- HfN2Zr (Fdd2, No. 43): MACE-MPA-0 (machine-learned potential) volume per atom 11.9 Å³ per atom